When one impact of a neutral 35 eV Ar atom on restructured form of amorphous Al2O3 with F (normal incidence, aimed at a point 0.1 Å from the middle of the widest gap between the top atoms, trajectory passing 0.39 Å from Al 1.4 Å below the top and 1.55 Å from O 0.9 Å below the top, slab at 0 K) is calculated with r2SCAN molecular dynamics (remark: one trajectory, not a mean; a learned potential made the glass), the final KE of the retained atoms (t = 282 fs) is 7.24 eV, the ΔE_pot at end of run (282 fs) is 12.57 eV and the total energy absorbed by the damping that represents the bulk at the final time of 282 fs is 13.16 eV.
We ran r2SCAN ΔSCF on HSE06 geometries on an O atom (bonded to 1 Si at 1.64 Å and 2 Hf at 2.14 to 2.20 Å; 2.4 Å from the defect's centre; 0.6 Å into the amorphous SiO2 from the SiO2/HfO2 interface nearest the channel's upper face) at an O vacancy (charge 0; 1.5 Å into the amorphous HfO2 from the SiO2/HfO2 interface nearest the channel's upper face) in a stack of HfO2/SiO2 gate stack on Si(110) (remark: atoms' shifts narrowly missed their lab check; one small model of the interface) and found that its ΔE_B(O 1s) relative to the same atom in the defect-free system is 0.30 eV.